DFT results

According to LDA, Re incorporated on the Sb sublattice (Re_Sb) (next to 6 Se) in rhombohedral Sb2Se2Te (space group R3m) (substitution level 1/14) has a calculated HOMO-LUMO gap of 0.000 eV.
At the r2SCAN+rVV10+SOC level, Au substituting for Sn in SrSn2As2 (space group R-3m) (1 in 14) shows a calculated HOMO-LUMO gap of 0.000 eV.
According to LC-ωPBE, Se incorporated on the Cl sublattice (Se_Cl) in monoclinic ClCsF2 (space group C2/m) (substitution level 1/8) has a calculated HOMO-LUMO gap of 7.739 eV, a net spin magnetic moment per cell of 1 μ_B and a maximum site-projected spin moment of 0.351 μ_B.
According to HSE06, Te incorporated on the As sublattice (Te_As) in orthorhombic AsIn4PSb2 (space group Amm2) (substitution level 1/4) has a calculated HOMO-LUMO gap of 0.000 eV.
According to HSE12s, a neutral Ga monovacancy (V_Ga) (site 2 of 2) in triclinic CdGa2Se2Te2 (space group P1) (supercell size: 35 atoms) has a calculated HOMO-LUMO gap of 0.619 eV, a net spin magnetic moment per cell of 1 μ_B and a maximum site-projected spin moment of 0.381 μ_B.
According to r2SCAN, a neutral In interstitial in In6P4AsSb (space group C2) (36-atom cell) has a calculated HOMO-LUMO gap of 0.000 eV.
At the LDA level, O incorporated on the S sublattice (O_S) in tetragonal Ag2GeHgS4 (space group I-42m) (substitution level 1/16) shows a calculated HOMO-LUMO gap of 0.000 eV.
According to PBEsol, a neutral Sb monovacancy (V_Sb) (site 3 of 3) in trigonal Al3AsGaSb3 (space group P3m1) (supercell size: 32 atoms) has a calculated HOMO-LUMO gap of 0.000 eV.
At the PBEsol level, a neutral Al monovacancy (V_Al) (site 2 of 3) in orthorhombic Al4AsGa2Sb5 (space group Pmm2) (supercell size: 24 atoms) shows a calculated HOMO-LUMO gap of 0.000 eV.
According to GFN1-xTB (tight binding), a neutral Cu interstitial (Cu_i) in trigonal Pt2S3Se (space group P3m1) (supercell size: 36 atoms) has a calculated HOMO-LUMO gap of 0.000 eV.
According to HSE06+D3(BJ), orthorhombic BrCl3W (space group Immm) has a calculated HOMO-LUMO gap of 1.105 eV.
According to HSE06+D3(BJ), Fe incorporated on the Ga sublattice (Fe_Ga) (site 4 of 5) in trigonal Al3Ga5Se5Te3 (space group P3m1) (substitution level 1/15) has a calculated HOMO-LUMO gap of 0.370 eV, a net spin magnetic moment per cell of 5 μ_B and a maximum site-projected spin moment of 3.775 μ_B.